bare C54-TiSi2(001), reaction Ru(dmbd)(CO)3 → C9H9O3Ru* + H* (by C-H scission; Ru(dmbd)(CO)3 = tricarbonyl(2,3-dimethylbutadiene)ruthenium), 1.57 nm² cell
functional: rev-vdW-DF2//r²SCAN+rVV10
remark: r2SCAN+rVV10 missed its lab check on barriers; other bonds change too; the slab has a lower form
energy barrier with respect to the adsorbed state: 1.09 eV
ETS − E(separated reactants): -1.81 eV